Calculated properties

## hydrogenated a-Si containing 10 atomic percent hydrogen (represented by H12Si108), one CH4 molecule, one simulation cell's bottleneck, ring of 11 Si atoms, centered 0.84 Å from the closest atom of the pristine glass, closest contact H···H = 1.86 Å
PBE0-D3(BJ) on r2SCAN+rVV10 geometries results
remark: not checked against measurements; a learned potential made the glass
percolation barrier for permeation through the glass, measured from the free gas: 3.06 eV
diffusion barrier (highest point on the lowest-barrier path through the glass, relative to the lowest-energy site): 2.59 eV

## a-TiO2, one H2 molecule, bottleneck of one cell, ring = 4 Ti + 4 O, d(bottleneck center–nearest atom) = 1.83 Å in the unperturbed host, guest–host d_min = 1.91 Å for H···O
PBE0-D3(BJ) on r2SCAN+rVV10 geometries results
remark: not checked against measurements; a learned potential made the glass; for the intact gas, which may also react with the glass
percolation barrier for permeation through the glass, measured from the free gas: 1.34 eV
diffusion barrier (highest point on the lowest-barrier path through the glass, relative to the lowest-energy site): 1.29 eV

## hybrid organosilica glass (SiCOH) with CH2 substituted for one in four bridging oxygens (simulation cell Si32C16O48H32), one Kr atom, site: bottleneck of one cell, ring atoms: 8 Si, 3 C, 5 O, center to nearest atom of undisturbed glass: 1.83 Å, closest contact: Kr–H 2.37 Å
rev-vdW-DF2 on r2SCAN+rVV10 geometries results
remark: not checked against measurements; the glass is a bond-switching model
percolation barrier for permeation through the glass, measured from the free gas: 0.98 eV
diffusion barrier (highest point on the lowest-barrier path through the glass, relative to the lowest-energy site): 1.27 eV

## Si22C22O33H66 model of organosilicate glass (SiCOH) with a methyl-to-silicon ratio of 1, one N2 molecule
PBE0-D3(BJ) on r2SCAN+rVV10 geometries results
remark: not checked against measurements; the glass is a bond-switching model; in some cells what the saddle joins is unconfirmed, or a lower path may be missing, or the top is approximate, as no saddle converged, or the gas only turns or shifts at the saddle, or one of the path's saddles is unconfirmed, so the barrier may be too low
median permeation barrier over 5 cells (highest point on the lowest-barrier path through the glass, relative to the free gas): 0.25 eV
energy barrier for diffusion along the easiest path through the glass (highest point minus lowest-energy site, median of 5 supercells): 0.46 eV

## amorphous Si42C10O64 cell representing H-free SiOC with 9 at.% C, one NO molecule, bottleneck of the migration path in one cell (ring of 7 Si, 7 O), centred 2.29 Å from the nearest unperturbed host atom, with a shortest contact of 2.50 Å between O and O
r2SCAN on r2SCAN+rVV10 geometries results
remark: not checked against measurements; the glass is a bond-switching model; the search can miss sites where the gas takes an electron or reacts; the barrier is only a lower bound for its path
percolation barrier for permeation through the glass, measured from the free gas: 0.69 eV
diffusion barrier (highest point on the lowest-barrier path through the glass, relative to the lowest-energy site): 0.87 eV

## amorphous SiOCN with 11% H (modelled as Si40O40N18C10H14), one He atom, at one cell's bottleneck, in a ring of 9 Si, 6 N and 3 O atoms, centred 1.66 Å from the nearest atom of the undisturbed glass, closest contact He to H 1.85 Å
PBE0-D3(BJ) on r2SCAN+rVV10 geometries results
remark: not checked against measurements; the glass is a bond-switching model
percolation barrier for permeation through the glass, measured from the free gas: 0.17 eV
diffusion barrier (highest point on the lowest-barrier path through the glass, relative to the lowest-energy site): 0.23 eV

## amorphous SiO2 with one OH group per six Si atoms (Si36O75H6 model), one Ne atom, bottleneck of one cell, ring = 7 Si + 7 O, d(bottleneck center–nearest atom) = 2.1 Å in the unperturbed host, guest–host d_min = 2.34 Å for Ne···O
r2SCAN+rVV10 results
remark: not checked against measurements; the glass is a bond-switching model
percolation barrier for permeation through the glass, measured from the free gas: 0.42 eV
diffusion barrier (highest point on the lowest-barrier path through the glass, relative to the lowest-energy site): 0.58 eV
zero-point energy correction to the permeation barrier: 0.03 eV

## amorphous SiO2 of low density, one HF molecule, at one cell's bottleneck, in a ring of 11 Si and 11 O atoms, centred 2.77 Å from the nearest atom of the undisturbed glass, closest contact H to O 1.93 Å
PBE0-D3(BJ) on r2SCAN+rVV10 geometries results
remark: not checked against measurements; the glass is a bond-switching model; one of the path's saddles is unconfirmed, so the barrier may be too low; a lower path may be missing
percolation barrier for permeation through the glass, measured from the free gas: -0.20 eV
diffusion barrier (highest point on the lowest-barrier path through the glass, relative to the lowest-energy site): 0.21 eV

## porous OSG (SiCOH) with CH3/Si = 2/3 (Si27C18O45H54 cell), one HCl molecule, bottleneck of one cell, d(center–nearest atom) = 3.03 Å in the unperturbed host, guest–host d_min = 2.36 Å for H···H
rev-vdW-DF2 on r2SCAN+rVV10 geometries results
remark: not checked against measurements; the glass is a bond-switching model; the gas only turns or shifts at the saddle; the top is approximate, as no saddle converged
percolation barrier for permeation through the glass, measured from the free gas: -0.22 eV
diffusion barrier (highest point on the lowest-barrier path through the glass, relative to the lowest-energy site): 0.21 eV

## Si32P4O74 supercell representing PSG with Si/P = 8, one H2O molecule, at one supercell's bottleneck, ringed by 6 Si, 1 P and 7 O atoms and centred 2.32 Å from the nearest atom of the empty host, with a closest H–O contact of 2.05 Å
r2SCAN+rVV10 results
remark: not checked against measurements; the glass is a bond-switching model; one of the path's saddles is unconfirmed, so the barrier may be too low
percolation barrier for permeation through the glass, measured from the free gas: -0.01 eV
diffusion barrier (highest point on the lowest-barrier path through the glass, relative to the lowest-energy site): 0.60 eV
zero-point energy correction to the permeation barrier: 0.09 eV

## BPSG with an atomic ratio B:P:Si = 3:2:14 (modeled as Si28B6P4O75), one Xe atom, at one supercell's bottleneck, ringed by 5 Si, 2 B and 7 O atoms and centred 2.01 Å from the nearest atom of the empty host, with a closest Xe–O contact of 2.71 Å
rev-vdW-DF2 on r2SCAN+rVV10 geometries results
remark: not checked against measurements; the glass is a bond-switching model; bonds of the glass change; counted from a lower form of the glass
percolation barrier for permeation through the glass, measured from the free gas: 3.45 eV
diffusion barrier (highest point on the lowest-barrier path through the glass, relative to the lowest-energy site): 3.49 eV

## amorphous TiSi2O6, one H2 molecule, at one cell's bottleneck, in a ring of 3 Ti, 4 Si and 7 O atoms, centred 2.22 Å from the nearest atom of the undisturbed glass, closest contact H to O 2.05 Å
rev-vdW-DF2 on r2SCAN+rVV10 geometries results
remark: not checked against measurements; a learned potential made the glass
percolation barrier for permeation through the glass, measured from the free gas: 0.43 eV
diffusion barrier (highest point on the lowest-barrier path through the glass, relative to the lowest-energy site): 0.56 eV